Simulation summary

barium cadmium bismuth fluoride BaCdBiF, (100) film, film thickness ~9 Å, plane indexed on the ordered lattice, As replacing the outermost Bi atoms
functional: AM05
electron affinity: 1.6 eV

rhombohedral GeTe, titanium incorporated on the germanium sublattice (Ti(Ge)), on 1 of 16 sublattice sites
functional: DFT (r2SCAN)
remark: doubtful
largest spin moment on one atom: 1.647 μB

rubidium lithium cobalt chloride Rb₂LiCoCl₆ (No. 164)
functional: hybrid DFT (HSE06)
formation energy: -1.6 eV/atom

scandium zirconium nickel silicide Sc₂ZrNi₄Si₄ (No. 71), germanium incorporated on the silicon sublattice (Ge(Si)) (9-fold site), 12.5% Ge doping
functional: DFT (r2SCAN)
lattice constant a: 3.823 Å
lattice constant b: 6.426 Å
lattice constant c: 12.65 Å
mean distance from the doped site to its 9 nearest neighbours: 2.671 Å
change in volume per atom: 0.638 %

zirconium titanium carbide Zr₆TiC₇ (No. 12), hafnium incorporated on the zirconium sublattice (Hf(Zr)) (site 1 of 3), on 1 of 18 sublattice sites
functional: DFT (r2SCAN)
lattice constant a: 5.712 Å
lattice constant b: 3.298 Å
lattice constant c: 18.88 Å
mean distance from the doped site to its 6 nearest neighbours: 2.325 Å
change in volume per atom: -0.218 %

SrAlSiN₃ (No. 4), neutral antisite aluminum on the strontium sublattice (Al(Sr)), 48-atom supercell, referenced to the pure elements
functional: DFT-PBEsol
formation energy: 2.6 eV

barium indium tantalum oxide BaInTaO₅ (No. 15)
functional: DFT (r2SCAN)
hole mass (harmonic mean over directions): 3.578 m_e

Tl2Pd3Se4 (Fmmm), (110) surface, 10.8 Å film
functional: HSEsol
calculated band gap: 0.7 eV

ordered MgZn₁.₅Cd₀.₅Hf (No. 69)
functional: DFT (r2SCAN)
volume: 18 Å³/atom

PbCd3S3Se (Cm), neutral Pb vacancy (next to 2 S and 2 Se), 32-atom cell
functional: MGGAC
remark: doubtful
net spin moment of the cell: 0.276 μB
largest spin moment on one atom: 0.028 μB

theta-Al₂Cu (No. 140), (101) slab, 3.8 Å slab
functional: DFT (LDA)
density of states within about 0.2 eV of the Fermi level: 0.534 states/eV per atom

platinum silicide Pt₂Si (No. 157), zinc incorporated on the platinum sublattice (Zn(Pt)) (4-fold site), on 1 of 18 sublattice sites
functional: DFT-PBEsol
substitution energy: 1.0 eV

Ag₁₇Cu₃ intermetallic (No. 1), lithium incorporated on the silver sublattice (Li(Ag)) (site 13 of 17), on 1 of 34 sublattice sites
functional: PET-OMat-S (machine-learned potential)
substitution energy: -0.7 eV

tantalum niobium tungsten silicide TaNbWSi₆ (No. 42), (100) slab, 9.2 Å slab
functional: r²SCAN+D3(BJ)-ATM
density of states within about 0.2 eV of the Fermi level: 0.339 states/eV per atom

AgC₄N₃ (No. 46)
functional: HISS
calculated widest gap near the Fermi level: 5.454 eV
calculated gap between filled and empty levels: 5.454 eV

Au₆Ag₁₅Zn₁₀Ni₂ intermetallic (No. 1), well-separated dopants
functional: DFT (r2SCAN)
density of states within about 0.4 eV of the Fermi level: 0.328 states/eV per atom

Pd₇ZnSb₂As₂ (No. 12), gallium incorporated on the zinc sublattice (Ga(Zn)), on 1 of 4 sublattice sites
functional: HSE12s
density of states within about 0.4 eV of the Fermi level: 0.320 states/eV per atom

Ag₅Al intermetallic (No. 65), (010) slab, 6.0 Å slab
functional: HISS
remark: doubtful: it includes the strain energy of another functional's geometry
surface energy: 1.0 J/m2

Li₂CoGeS₄ (No. 7), neutral antisite lithium on the germanium sublattice (Li(Ge)), calculated in a cell of 32 atoms
functional: hybrid DFT (HSE06)
calculated gap between filled and empty levels: 0.691 eV
net spin moment of the cell: 15 μB
largest spin moment on one atom: 2.745 μB

rutile TiO₂ (No. 136), bromine incorporated on the oxygen sublattice (Br(O)), 3.12% Br doping
functional: DFT (r2SCAN)
net spin moment of the cell: 0.988 μB
largest spin moment on one atom: 0.129 μB

Mg2Cd3S3Te2 (Cm)
functional: r²SCAN+rVV10
calculated widest gap near the Fermi level: 0.571 eV
calculated gap between filled and empty levels: 0.571 eV

ordered Mg₀.₂₅Zn₀.₇₅Se₀.₇₅Te₀.₂₅ (No. 156), neutral magnesium self-interstitial (Mgᵢ), calculated in a cell of 32 atoms
functional: r²SCAN0
calculated widest gap near the Fermi level: 1.784 eV
calculated gap between filled and empty levels: 1.784 eV

yttrium scandium indium nitride Y₃Sc₃In₂N₈ (No. 6), neutral indium vacancy (V(In)) (site 2 of 2), calculated in a cell of 32 atoms
functional: DFT-PBEsol
remark: doubtful: the moment doesn't fit the electron count, so bands are partly filled on this k-mesh
calculated widest gap near the Fermi level: 0.406 eV
calculated gap between filled and empty levels: 0.000 eV

ScAlTa2O8 (P1)
functional: DFT (r2SCAN)
remark: doubtful
hole mass (harmonic mean over directions): 3.156 m_e